Simulation summary

DFT-PBE run on Sm3CoAlS7 (P63) finished: lattice constant a = 9.698 Å, lattice constant c = 6.205 Å